First-principles data

[DFT-HSE06] wurtzite GaN (P6_3mc, No. 186), applied [1-100]–[11-20] shear of +2.25%: nearest-neighbor distance averaged over all atoms = 1.941 Å, min. N–1NN distance = 1.941 Å, first-shell N bond distance (max.) = 1.953 Å
[DFT-PBEsol] cubic ZrSi (Fm-3m, No. 225): electron-phonon mass enhancement parameter λ = 0.241, electronic mean free path at T = 300 K = 12.70 nm
[DFT-r2SCAN] Ca3SnTe4 (I-42m) (remark: without LO-TO splitting): highest phonon wavenumber at q = 0 (without LO–TO splitting) = 187 cm^-1
[DFT-r2SCAN] orthorhombic Ga6P2As3Sb (Pmm2, No. 25): V/N = 22.8 Å^3/atom
[DFT (LDA)] orthorhombic NaYSeTe (I2_12_12_1, No. 24): calculated lowest direct bandgap = 2.251 eV
[PET-OMat-S (machine-learned potential)] tetragonal Ag2ZnPbS4 (I-4, No. 82): single-crystal elastic constant C44 = 21.51 GPa, ν_VRH = 0.363, speed of sound (longitudinal, polycrystalline) = 3.720 km s⁻¹, isotropic aggregate V_S = 1.727 km s⁻¹, Θ_D (elastic) = 199.9 K
[DFT-HSE06] tetragonal LiCd2InS4 (I-42m, No. 121): crystallographic density D_x = 4.075 g/cm^3, nearest-neighbor distance averaged over all atoms = 2.483 Å, a-axis length = 5.809 Å, lattice constant c = 11.47 Å, average Li-site bond length (4 nearest neighbors) = 2.460 Å
[DFT-PBEsol] triclinic ordered Mo0.75W0.25O3 (P1, No. 1), ε_biax = +1.5% in the (001) plane: total energy per atom referenced to zero strain = 1.134 meV atom⁻¹, avg. in-plane stress (+ = tension) = 0.637 GPa